Simulation summary

Crystal & Symmetry & Case & Functional & Distance between Pb and its 4 nearest Si neighbours [angstrom] & Spring constant along the Pb–Si axis for each of the 4 nearest Si atoms [eV/Å²] \\
\hline
diamond cubic Si & Fd-3m & Pb on Si's site, neutral & PBEsol & 2.57 & 7.5 \\